yttrium fluoroselenide (YSeF) in P63/mmc, hexagonal | HSE06 | computed band gap: 2.71 eV
MgIr in C2/m | r2SCAN | computed band gap: 0.00 eV